DFT results

Within DFT-PBEsol, TiNbAl in P63/mmc is found to have a lowest optical phonon frequency at Γ (imaginary shown as negative) of 115.8 cm-1. ordered Ti2In0.5Ga0.5 in C2/m was studied in SevenNet-0 (machine-learned potential) (remark: doubtful: it relaxed to a cell whose proportions differ from the given one's by over 8%), where its lowest optical phonon frequency at Γ (imaginary shown as negative) equals 34.28 cm-1. Within DFT-PBEsol, VNi2Ga in I4/mmm is found to have a lowest optical phonon frequency at Γ (imaginary shown as negative) of 139.0 cm-1. Within PET-OMat-S (machine-learned potential), MoNiP in Pnma is found to have a lowest optical phonon frequency at Γ (imaginary shown as negative) of 134.0 cm-1. Pt4Cu5Ge in P-1 was studied in PET-OMat-S (machine-learned potential), where its lowest optical phonon frequency at Γ (imaginary shown as negative) equals 67.34 cm-1. Within BLYP, Ba2YO3F in P4/nmm is found to have a lowest optical phonon frequency at Γ (imaginary shown as negative) of 13.93 cm-1. Zr6MoAg in C2/m was studied in PET-OMat-S (machine-learned potential), where its lowest optical phonon frequency at Γ (imaginary shown as negative) equals 100.7 cm-1. Within PET-MAD-S 1.6 (machine-learned potential), Sc4AuSe3 in P2/c is found to have a lowest optical phonon frequency at Γ (imaginary shown as negative) of 30.26 cm-1. Within DFT-PBEsol, AgBiF4 in P4/mmm is found to have a lowest optical phonon frequency at Γ (imaginary shown as negative) of 63.99 cm-1, an average high-frequency dielectric constant of 3.434 and a zero-frequency electronic refractive index (directional average) of 1.853. Within DFT-PBEsol, GaAl4PAs4 in Imm2 is found to have a lowest optical phonon frequency at Γ (imaginary shown as negative) of 73.37 cm-1. TiNbCN in I41md was studied in DFT-PBEsol, where its lowest optical phonon frequency at Γ (imaginary shown as negative) equals 207.6 cm-1. Within PET-OMat-S (machine-learned potential), CrAu8Ag2 in P-1 (remark: not the ground state) is found to have a lowest optical phonon frequency at Γ (imaginary shown as negative) of 47.39 cm-1. VNiGa in P-6m2 was studied in MACE-MPA-0 (machine-learned potential), where its lowest optical phonon frequency at Γ (imaginary shown as negative) equals 36.14 cm-1. CuFeSb in P4/nmm was studied in DFT-PBEsol, where its lowest optical phonon frequency at Γ (imaginary shown as negative) equals 90.76 cm-1. Within PET-OMat-S (machine-learned potential), AuInBi in P63mc is found to have a lowest optical phonon frequency at Γ (imaginary shown as negative) of 20.18 cm-1. Within EAM (force field), Zr2CoNi in P21/m (remark: doubtful: it relaxed to a cell whose proportions differ from the given one's by over 8%) is found to have a lowest optical phonon frequency at Γ (imaginary shown as negative) of 43.94 cm-1. Ru4FeIr4 in I4/mmm was studied in PET-OMat-S (machine-learned potential), where its lowest optical phonon frequency at Γ (imaginary shown as negative) equals 111.2 cm-1. Within PET-OMat-S (machine-learned potential), YPd2ZnGa2 in P-3m1 is found to have a lowest optical phonon frequency at Γ (imaginary shown as negative) of 83.33 cm-1. Within PET-OMat-S (machine-learned potential), Ti2VGe6 in C222 is found to have a lowest optical phonon frequency at Γ (imaginary shown as negative) of 96.25 cm-1. Within DFT-PBEsol, Rh8Sn in I4/mmm is found to have a lowest optical phonon frequency at Γ (imaginary shown as negative) of 122.6 cm-1. Within DFT-PBEsol, In2GaNSb2 in P3m1 is found to have a lowest optical phonon frequency at Γ (imaginary shown as negative) of 30.00 cm-1. Within PET-OMat-S (machine-learned potential), Ti4Nb3Pt2 in P-3m1 is found to have a lowest optical phonon frequency at Γ (imaginary shown as negative) of 91.32 cm-1. In2AsBi in I-42d was studied in SevenNet-l3i5 (machine-learned potential), where its lowest optical phonon frequency at Γ (imaginary shown as negative) equals 27.99 cm-1. Within PET-OMAD-S+D3(BJ) (machine-learned potential), Cu2ZnSiS3Te in Cm is found to have a lowest optical phonon frequency at Γ (imaginary shown as negative) of 60.06 cm-1. Within DFT-PBEsol, Cs2BaCd2Te4 in C2/m is found to have a lowest optical phonon frequency at Γ (imaginary shown as negative) of 30.54 cm-1. Cs5CuAs2 in R-3m was studied in PET-OMat-S+D3(BJ) (machine-learned potential), where its lowest optical phonon frequency at Γ (imaginary shown as negative) equals 34.13 cm-1. Within DFT-PBEsol, InBP2 in R3m is found to have a lowest optical phonon frequency at Γ (imaginary shown as negative) of 35.93 cm-1. Within DFT-PBEsol, LaIrGeN in P4/nmm is found to have a lowest optical phonon frequency at Γ (imaginary shown as negative) of 77.41 cm-1. Ag2V3S6Se in P-62m was studied in SevenNet-0 (machine-learned potential), where its lowest optical phonon frequency at Γ (imaginary shown as negative) equals -95.46 cm-1. Within PET-OMat-S (machine-learned potential), ZrAl2Si in I4/mmm is found to have a lowest optical phonon frequency at Γ (imaginary shown as negative) of 132.6 cm-1. Within PET-OMat-S (machine-learned potential), TiWSi4 in C2/m is found to have a lowest optical phonon frequency at Γ (imaginary shown as negative) of 58.11 cm-1. Within DFT-PBEsol, Pt4Pd3Sb in I4/mmm is found to have a lowest optical phonon frequency at Γ (imaginary shown as negative) of 75.09 cm-1.